PBEsol gives Ta₃AsP₂(112̄0) (P6̄m2) (9.9 Å film) a density of states within about 0.2 eV of the Fermi energy of 0.574 states/eV per atom. r²SCAN+D3(BJ)+SOC predicts that Sn₂PtS₆ (C2/m) has a me* of 0.48 mₑ. r2SCAN predicts that TaNb2VN4 (P-6m2) has a unit-cell parameter a of 2.904 angstrom and a c-axis lattice parameter of 11.28 angstrom. HISS predicts that ZnAlAsS(112̄0) (R3m) (9.8 Å film) has an ionisation energy of 6.34 eV. HSE06 predicts that an Al dopant on a Nb site in D022 NbPd₃ (1 in 9) has a substitution energy E_sub of -0.81 eV. MS-PBEl gives LaAu₂(110) (Imma) (9.8 Å film) (remark: doubtful: it includes the strain energy of another functional's geometry) a surface energy σ of 0.95 J/m^2. r2SCAN gives Li substituting for Pt in PtTe (P63/mmc) (1 in 16) a substitution energy E_sub of -1.47 eV. r2SCAN gives a neutral Ta-on-Zr antisite (site 3 of 3) in Zr₃TaWC₅ (Cm) (30-atom cell, from the pure elements) a formation enthalpy of 0.54 eV.